| Compound | System | Functional | Remark | Quadrupolar coupling C_Q(²H) [MHz] | Electric field gradient asymmetry parameter |
|---|---|---|---|---|---|
| amorphous In-Ga oxide (In:Ga = 1:2) | H atom (of a hydroxyl; nearest O at 0.995 and 1.69 Å; its O has Ga at 1.97 Å (which has 4 O), In at 2.21 Å (6 O), In at 2.42 Å (6 O)) at interstitial H (charge +1; as a hydroxyl; nearest metals Ga at 2.3 Å, In at 2.6 Å, In at 2.6 Å, Ga at 2.7 Å and Ga at 2.7 Å) | HSE06 on r2SCAN geometries | such values missed their lab check, which had only other elements; a learned potential made the glass | 0.202 | 0.03 |
| amorphous In-Ga-O with In:Ga = 2:1 | H atom (neighbours In at 1.96 Å (which has 6 O), In at 2.00 Å (5 O); nearest O at 2.65 and 2.67 Å) at interstitial H (charge -1; as H on metal; nearest metals In at 2.0 Å, In at 2.0 Å, Ga at 3.0 Å, Ga at 3.2 Å and In at 3.5 Å) | r2SCAN | such values missed their lab check, which had only other elements; a learned potential made the glass; usually not the lowest form at this charge; includes a lasting rearrangement of the glass | 0.034 | 0.55 |